First-principles data

- the aqueous cleavage of the Si-Cl bond of Si(SiH3)3-Cl (a cluster model of silicon after a halogen's etch) by NH3, 3 further explicit waters, etchant at 1 mol/L, associative path: DLPNO-CCSD(T)/CBS//B3LYP-D4 plus ωB97M-V/SMD solvation (remark: this method missed its lab check; the change with temperature is unreliable; rough, as its top isn't a saddle) log10 of the Eyring rate constant per bond (s⁻¹) at 80 °C and 1 M etchant 4.0
- AlClI2 adsorbed on Al/Cu-terminated θ-CuAl2(101): detailed balance with unit sticking on rev-vdW-DF2 (remark: this method missed its lab check on binding energies; some starts fell apart, so it may be short-lived) log10(kd/s⁻¹) for desorption at 200 °C -2.2, log10(kd/s⁻¹) for desorption at 300 °C 1.0, log10(kd/s⁻¹) for desorption at 400 °C 3.3
- ordered Ga₀.₅Al₀.₅Sb [P4̄m2, #115], point defect Ca_Ga, chemically ordered alloy: r²SCAN+rVV10 Q_Bader(Ca), q = -1 1.38 e
- OH adsorbed on O-precovered Ir(211) with 9.1 O atoms per nm², lateral cell area: 1.09 nm²: rev-vdW-DF2 (remark: the layer rearranges into a higher form than its reference, and a lower one may exist; the layer has a lower arrangement that the search missed; the search may have missed a lower arrangement of the layer) net QTAIM charge on the adsorbate -0.33 e, adsorption-induced work function change -0.22 eV, largest harmonic frequency of the adsorbed species 3539 cm-1
- hexagonal BN, B_N-Si_B pair, at the experimental lattice parameters, charge state -1: r²SCAN (remark: such values missed their lab check, which had only other elements) initial-state chemical shift of the boron 1s binding energy for one atom 0.9 Å from the centre of the defect, referenced to the perfect lattice -5.22 eV, initial-state EB(defective) − EB(pristine) for B 1s, averaged over 2 atoms 1.7 Å from the defect center -2.20 eV, initial-state EB(defective) − EB(pristine) for B 1s, averaged over 2 atoms 2.8 Å from the defect center -0.85 eV, initial-state chemical shift of the boron 1s binding energy for one atom 3.1 Å from the centre of the defect, referenced to the perfect lattice -0.63 eV, initial-state chemical shift of the boron 1s binding energy for one atom 3.3 Å from the centre of the defect, referenced to the perfect lattice -1.05 eV, initial-state EB(defective) − EB(pristine) for B 1s, averaged over 2 atoms 3.6 Å from the defect center -0.58 eV
- indium gallium oxide (amorphous, 2 In per 1 Ga), O atom (bonded to 3 In and 1 Ga; 2.91 Å from the defect) at an O vacancy holding one H (charge -1; as H on metal; the missing O was bonded to 2 In and 1 Ga; nearest metals Ga at 1.5 Å, In at 2.0 Å, In at 2.6 Å, In at 3.2 Å and Ga at 3.2 Å): LAK on r²SCAN geometries (remark: such values missed their lab check; a learned potential made the glass; it may ionize in a larger cell; metals trap two of the electrons, and in HSE06 such forms are almost never as stable as charge +1) ¹⁷O C_Q 2.22 MHz
- AlCl adsorbed on the P-precovered (7.9 nm⁻²), Al/Rh-terminated RhAl(110) surface, lateral cell area: 1.01 nm²: r²SCAN+rVV10//rev-vdW-DF2 (remark: the same calculation in rev-vdW-DF2 missed its lab check on clean surfaces; the surface itself rearranges; the layer rearranges into a lower form than its reference; the search may have missed a lower arrangement of the layer) adsorption energy ΔE_ads (exothermic negative) -2.63 eV, change in adsorption energy relative to the clean surface (positive = weaker binding) 0.93 eV
- the reaction Al(CH3)3* → Al(CH3)2* + CH3* on Al-terminated γ-TiAl(110) precovered with 8.8 CH3 per nm², 1.37 nm² cell: harmonic transition-state theory on rev-vdW-DF2 (remark: this method missed its lab check on clean surfaces' barriers; the layer has a lower arrangement that the search missed; the saddle has no imaginary mode on a rigid slab; the surface itself rearranges; the layer rearranges into a higher form than its reference, and a lower one may exist; the search may have missed a lower arrangement of the layer; may include a further rebuilding of the surface; the layer is metastable; may be too fast, as any rise to the separated fragments isn't counted) decadic logarithm of the reactive sticking coefficient at 300 °C in the absence of blocking by the layer -21.3
- indium gallium oxide (amorphous, 1 In per 1 Ga), In atom (bonded to 5 O; 3.74 Å from the defect) at interstitial H (charge +1; as a hydroxyl; nearest metals Ga at 2.3 Å, Ga at 2.5 Å, In at 2.7 Å, In at 2.8 Å and Ga at 3.3 Å): r²SCAN (remark: not checked against measurements; a learned potential made the glass; includes a lasting rearrangement of the glass; without the cell's charged background, about 0.2 eV higher per unit of positive charge; with the core hole its sign may differ) initial-state In 1s core-level binding energy shift relative to the In average in the defect-free film -0.01 eV, initial-state contribution to the In 1s binding energy shift, referenced to the same atom with no defect present 0.01 eV
- adsorbed cyclo[C(CH₂CH₃)(SiI₂)CHCHCHCH] → adsorbed ethylcyclopentadienyl + adsorbed SiI₂ on NiSi(010), Ni/Si-terminated, axes b < a < c: RPBE//rev-vdW-DF2 (remark: not checked against measurements; may include a sideways shift of the top layer, which this method favours) ΔE_rxn (species adsorbed separately) -0.55 eV
- reaction TaCl* → Ta* + Cl* on Si-terminated TaSi₂(101̄2) precovered with 15.7 Si per nm², lateral cell area: 1.53 nm²: r²SCAN+rVV10//rev-vdW-DF2 (remark: the same calculation in rev-vdW-DF2 missed its lab check on clean surfaces' barriers; an adsorbed state may be short-lived; the layer has a lower arrangement that the search missed; the surface itself rearranges; the layer rearranges into a higher form than its reference, and a lower one may exist; the layer is metastable; only an estimate, as no saddle converged) activation energy (Ea) relative to the adsorbed reactant state 1.11 eV
- O vacancy with added 2 F near the interface of SiO2 on the polar faces of 4H-SiC, 2.6 Å inside the amorphous SiO₂ layer from interface 1, which it forms with the Si face ((0001)) of 4H-SiC: HSE (remark: one site in one model; not checked against measurements) ΔE_pass (molecular F₂ reference, EF at 4H-SiC midgap, negative if exothermic) -8.53 eV, passivation reaction energy (negative if exothermic) from 2 HF, releasing H2 (Fermi level at mid-gap of 4H-SiC) -2.72 eV
- adjacent nitrogen substituents on two tellurium sites of the same plane in free-standing monolayer 2H-MoTe₂: r²SCAN+rVV10 (remark: not checked against measurements) Eb (neutral pair from neutral constituents, energy cost of separating the pair) 0.18 eV
- interstitial hydrogen in amorphous Ga₂O₃, site mean: HISS + transition-state theory with r²SCAN prefactors (remark: a learned potential made the glass; not checked against measurements; in r2SCAN it would probably ionise first at some sites) log10 of the jump rate in Hz at 100 °C, lowest-barrier H hop between metal neighbours, charge state -1 0.2
- amorphous GeS2, one Ne atom, at one cell's lowest site, centred 3.22 Å from the nearest atom of the undisturbed glass, closest contact Ne to S 3.23 Å: r²SCAN on r²SCAN+rVV10 geometries (remark: not checked against measurements; a learned potential made the glass; a lower site may be missing) E(host + dissolved gas) − E(host) − E(free gas) -0.05 eV
- indium gallium oxide (amorphous, 1 In per 2 Ga), In atom (with a share of the trapped electrons; neighbours O at 2.16, 2.20, 2.22 and 2.22 Å; nearest metal In at 2.87 Å; 2.96 Å from the defect) at an O vacancy holding one H (charge -1; as H on metal; the missing O was bonded to 1 In and 2 Ga; nearest metals Ga at 1.8 Å, In at 2.1 Å, Ga at 2.4 Å, In at 3.0 Å and Ga at 3.6 Å): r²SCAN (remark: a learned potential made the glass; it may ionize in a larger cell; metals trap two of the electrons, and in HSE06 such forms are almost never as stable as charge +1) sphere-projected s population difference for the same atom (defective minus defect-free) 0.08
- the gas-phase dissociative ionization e⁻ + RhCp(vtms)(CO) → RhCp(vtms) + CO⁺ + 2 e⁻, vtms: vinyltrimethylsilane: B2GP-PLYP-D3(BJ)//ωB97X-D3(BJ) (remark: not checked against measurements) 0 K thermochemical threshold energy 15.94 eV
- monoclinic HfO₂, Nb_Hf-Si_Hf pair, charge -1, spin 1, about C1 symmetry, nucleus: Hf with 7 O at 2.04 to 2.27 Å, 3.3 Å from the atom with the most spin: HSE (remark: hardly checked against measurements for such a metal; the isotropic part lacks core polarization) ¹⁷⁷Hf isotropic hyperfine parameter a_iso 3.89 MHz, dipolar ¹⁷⁷Hf hyperfine coupling constant T (A∥ = a_iso + 2T) -0.16 MHz
- gallium zinc oxide (amorphous, 5 Ga per 1 Zn), O vacancy with two H 2.3 and 2.4 Å away (charge +1; as H2; the missing O was bonded to 3 Ga; the metals nearest to the vacant site are Ga at 1.7 Å, Ga at 2.6 Å, Ga at 2.8 Å, Ga at 2.9 Å and Ga at 3.4 Å): LAK on r²SCAN geometries (remark: not checked against measurements; a learned potential made the glass; this form is never the stable one in HSE06) square root of the second central moment of the full EPR spectrum due to In, Ga and H hyperfine interactions 166.6 mT, overall ESR hyperfine broadening from In, Ga and H nuclei (standard deviation σ, single dominant nucleus excluded) 4.2 mT, spin PR (fraction of the ~170-atom supercell) 0.019
- subsurface interstitial O under the Al/Co-terminated CoAl(110) surface, the most weakly bound atom of an adsorbed layer of 4.4 O atoms/nm² (3 per cell), with the others left on the surface, most stable site 2.15 to 4.3 Å deep: rev-vdW-DF2 (remark: magnetic, but relaxed without spin) vibrational wavenumber of O in the frozen host (lowest of its three modes) 342 cm-1, O vibrational frequency (second highest of three modes, frozen lattice) 392 cm-1, O local vibrational mode (LVM) frequency, highest of three, host frozen 625 cm-1
- β-Si₃N₄(0001) functionalized with 6.0 NH₂ and 6.0 NH per square nanometer, reaction N-H* + Mg(EtCp)2 → N-Mg(EtCp)* + EtCpH (first ligand exchange), lateral cell size 1.50 nm²: r²SCAN+rVV10 (remark: this method missed its lab check on barriers) activation energy from the adsorbed state 1.25 eV, barrier height measured from the separated reactants 0.43 eV, transition-state energy relative to the adsorbed products 0.36 eV
- amorphous In-Ga-Zn-O (In:Ga:Zn = 3:2:1), O atom (bonded to 3 In and 1 Ga; 2.83 Å from the defect) at interstitial H (charge -1; as a hydroxyl; nearest metals In at 2.6 Å, In at 2.6 Å, Ga at 2.7 Å, In at 2.7 Å and Ga at 3.0 Å): r²SCAN (remark: such values missed their lab check; a learned potential made the glass; it may ionize in a larger cell; metals trap two of the electrons, and in HSE06 such forms are almost never as stable as charge +1) ¹⁷O C_Q 1.95 MHz, EFG asymmetry parameter η 0.82
- bare non-crystalline Al₂O₃, one impact of a neutral 15 eV Ar atom, impacting along the normal, in-plane distances 0.79 Å from O (0.6 Å below the top) and 0.88 Å from Al (1.2 Å below the top), at 0 K, when the force on the projectile peaks: r²SCAN (remark: not checked against measurements; one trajectory, not a mean; a learned potential made the glass) potential energy relative to the slab at rest and the projectile at infinity 8.93 eV
- clean GaN(101̄0) surface, ordered monolayer of the thiol C7H8S (R-SH → RS* + H*, R = benzyl, H* on a surface anion), surface density 4.06 molecules per nm², 2 in each cell: r²SCAN+rVV10 on rev-vdW-DF2 geometries (remark: this kind of calculation missed its lab check; such changes were mostly too negative) work function shift ΔΦ on coating (vacuum-level step, excluding band bending) -0.85 eV